hexagonal InN(10$\bar{1}$0) deposited on orthorhombic MoO$_{3}$(100) by r2SCAN+rVV10 with HSE06 band edges -> band offset VBM(InN) − VBM(MoO$_{3}$) 2.29 eV, band offset CBM(InN) − CBM(MoO$_{3}$) -0.233 eV
cubic TmTl(110) contact on tetragonal CdZnTe$_{2}$(100) [zincblende (110)] by r2SCAN+rVV10 with HSE06 band edges (remark: this method failed a lab check: a barrier's change between two metals on one substrate; 4f levels left out) -> n-type SBH 0.322 eV, p-type SBH 1.21 eV